Computed values

RPBE//rev-vdW-DF2 run on PtF₅* dissociation to PtF₄* + F* at the (111) surface of platinum (remark: this method puts whole depositions too far uphill) finished: reaction energy (each species adsorbed separately) = -0.43 eV
PBEsol with a finer k-mesh on r2SCAN+rVV10 geometries run on a shorted capacitor of polar (Pca21) HfO2 (001) between Mo(110) electrodes, 8 cation planes thick, bcc Mo strained to fit the film, abrupt single-domain model, polarization counted from cubic fluorite, with 1/2 N added for each outermost cation at its top interface, polarized away from the top interface (remark: not checked against measurements; includes any change in the interface's reconstruction) finished: energy change from the stoichiometric interface (relative to N2 at 0 K, uncorrected) = -1.97 eV per N added
DFT-PBEsol run on α-cristobalite SiO₂(101) with a single-silanol density of 4.9 nm⁻², band of the C-H stretch of CH bonded to two C and Hf (5 modes per cell) at the reacting site before the step O-Hf(C5H5)(NMe2)(OH)* + H2O → O-Hf(C5H5)(OH)2* + HNMe2 (earlier: HfCp(NMe2)3 binds at O-H and loses NMe2 as HNMe2, then H2O replaces the grafted group's NMe2 with OH, releasing HNMe2), simulation cell of 1.6 nm² (remark: not checked against measurements) finished: infrared intensity (per cell, field normal to the surface) = 2.2 km/mol
RPBE//rev-vdW-DF2 run on reaction Ti(CH3)2Cp2* → Ti(CH3)2(Cp)* + (Cp)* on Si-terminated TiSi(210) (axes b < c < a) (remark: DFT didn't follow the whole path; the saddle is mainly another motion than the bond's breaking) finished: energy of the transition state relative to the gas-phase reactant = 1.77 eV
DFT-PBEsol run on anatase-phase TiO₂ with 1 Ti replaced by Nd and 1 O replaced by F in a cell of 16 formula units, space group P1, fully optimized lattice, most stable atomic arrangement found, axes referred to ideal anatase with a ≤ b (remark: not checked against measurements) finished: lattice constant a = 3.774 Å, lattice constant b = 3.796 Å, lattice constant c = 9.891 Å, volume per formula unit = 35.43 Å³, largest deviation of a cell angle from 90° = 0.3 degrees
ωB97M-V//r2SCAN+rVV10 run on β-ZrF₄(100) surface, ligand transfer F* + Al(CH3)2(OCH3) → OCH3* + AlF(CH3)2, which hands OCH3 to a top Zr atom (originally bonded to 6 F), cell area 1.54 nm² (remark: not checked against measurements) finished: energy of the most strongly bound state found (relative to the separated reactants) = -2.70 eV, reaction energy (from the most strongly bound state found to the separated products) = 2.05 eV
r2SCAN+rVV10//rev-vdW-DF2 run on the reaction ZrF2* → ZrF* + F* on Si-terminated ZrSi2(021) (axes c < a < b) (remark: the same calculation in rev-vdW-DF2 missed its lab check) finished: activation barrier from the adsorbed reactant = 0.89 eV
r2SCAN-D4//ωB97X-D3(BJ) run on gas-phase dissociative electron attachment e⁻ + Te(NHMe)(NEtMe) → Te(NHMe) + NEtMe⁻ (remark: not checked against measurements) finished: thermochemical threshold energy at 0 K = 1.02 eV
DFT-r2SCAN run on V_O near the a-Y₂O₃/a-SiO₂ interface, interface 1, depth 4.3 Å into a-SiO₂, 2 silicon neighbors (remark: one site in one model; not converged with the cell's size; the same calculation in HSE06 missed its lab check) finished: transition level above valence band of amorphous Y2O3 (+2/0) = 0.92 eV
HISS run on m-hafnium oxide, Si-vacancy pair (Si_Hf–V_O), on O bonded to 3 Hf at 2.08 Å on average, magnetization 0 μB per cell at charge -2 and 1 μB per cell at charge -3, not the lowest-energy form at charge -2 (remark: it has rearranged away from the named sites; one charge is never the lowest (negative U)) finished: mass-weighted displacement ΔQ between the charge states (-2/-3) = 4.59 amu^½ Å, largest displacement of an atom between the charge states (-2/-3) = 0.50 Å
HSE06 ΔSCF on r2SCAN+rVV10 geometries run on bare amorphous Al₂O₃ substrate, surface O atom (bonded to 2 Al, and to Zn of the adsorbate; 0.3 Å below the adsorbate-free surface's top heavy atom) beside intact adsorbed ZnEt2, adsorbed at an areal density of 0.90/nm² (remark: its lab check passed, but had no case like this; one small patch, and a learned potential made the glass; at best metastable, as a reacted form is lower; a bond of the surface opens) finished: core-level O 1s binding energy (from the vacuum level of the adsorbate-free surface, calibrated to one measured line) = 536.29 eV, core-level O 1s binding-energy shift (relative to the substrate's own line) = -0.54 eV
RPBE//r2SCAN+rVV10 run on (0001) face of beta-Si₃N₄ bearing 6.0 fluorine atoms and 6.0 NH groups per square nanometer, etch step H(g) → H (on the site's own Si), with the surface's N-Si parted (the first reaction of H• near the Si-N back bond (to *NH) of (*N)2(*NH)SiF), in-plane cell area of 1.50 nm² (remark: not checked against measurements) finished: adsorption energy before reaction (negative if bound) = 0.13 eV, reaction energy (from the separated reactants to the product) = 1.00 eV